DFT results

| compound | case | method | remark | min E_seg vs. substitutional solute in bulk Al (E_seg < 0: segregation favored) [eV] |
|---|---|---|---|---|
| Pb impurity at the Σ9 (221)[1-10] symmetric tilt grain boundary in face-centered cubic Al | 0.96 nm² per solute atom | r2SCAN | this method missed its lab check | -0.76 |